Computed values

At the DFT (r2SCAN) level, trigonal SrPbIn2Ge8N14 in P3, no. 143 shows a net magnetic moment of 0.0 μB per atom.
According to DFT (r2SCAN), ThCr2Si2-type BaPd2As2 has a volume of 21 Å³ per atom.
At the DFT (r2SCAN) level, triclinic LaBi12Sc11O36 in P1, no. 1 shows a volume of 14 Å³ per atom.
According to DFT (r2SCAN), Sc3ZrC2NHF in R3m has a volume of 12 Å³ per atom.
At the DFT (r2SCAN) level, tetragonal LaAgOTe in P4/nmm, no. 129 shows a formation energy of -2.1 eV per atom.
According to DFT (r2SCAN), orthorhombic MgNiGeO4 in Imma, no. 74 has a net magnetic moment of 0.0 μB per atom.
According to DFT (r2SCAN), trigonal RhCu3H in P3m1, no. 156 has a net magnetic moment of 0.0 μB per atom.
According to hybrid DFT (HSE06), tetragonal SrAl2Te4 in I422, no. 97 has a theoretical band gap of 2.2 eV.